[r2SCAN] LaRu2PdGa4 [R-3m]: density of states at the Fermi level = 0.53 per eV per atom